Calculated properties

## Cl/Si(001)-(2×1), neutral Sn atom on Si's site, lateral cell area of 2.36 nm²
ωB97M-V//r2SCAN+rVV10 results
remark: r2SCAN+rVV10 missed its lab check
segregation energy from the ninth to the top atomic layer, negative if favourable: -0.01 eV
second-layer (first subsurface layer) segregation energy, referenced to the ninth layer, negative if favourable: -0.10 eV
energy change on moving the atom from the ninth to the third layer, between dimer rows: -0.23 eV
segregation energy from layer 9 to layer 3 (beneath a dimer row), negative if favorable: 0.06 eV
ΔE_seg (L9 → L4, trough site between dimer rows), <0 favourable: -0.19 eV
E_seg(9→4), site below a dimer row, negative = favourable: 0.14 eV